First-principles data

V6RhPt in Pm-3, Pd substituting for Rh, 1 in 4 / HSE06 hybrid DFT / density of states within about 0.4 eV of the Fermi energy: 0.756 states/eV per atom
EuCoRuSi2 in I-4m2 / r2SCAN meta-GGA / density of states within about 0.4 eV of the Fermi energy: 1.152 states/eV per atom / DOS spin polarization near E$_F$: 63.37 % / Voigt–Reuss–Hill shear modulus: 82.42 GPa / Young's modulus (Voigt–Reuss–Hill average): 198.8 GPa / maximum atom-resolved spin moment: 6.731 μB / ΔH$_{mix}$ relative to EuRu$_2$Si$_2$ (I4/mmm) and EuCo$_2$Si$_2$ (I4/mmm): 3.197 meV/atom
MnAgIn2Se3S in Cm / DFT (PBEsol) / density of states within about 0.4 eV of the Fermi energy: 0.310 states/eV per atom / DOS spin polarization near E$_F$: -53.56 % / maximum atom-resolved spin moment: 3.796 μB / ΔH$_{mix}$ relative to MnAgIn$_2$Se$_4$ (I$\bar{4}$2m) and MnAgIn$_2$S$_4$ (I$\bar{4}$2m): 0.934 meV/atom
tetragonal Ta-W-Mo compound TaWMo$_2$ in #123 / HSE06 hybrid DFT / density of states within about 0.4 eV of the Fermi energy: 0.383 states/eV per atom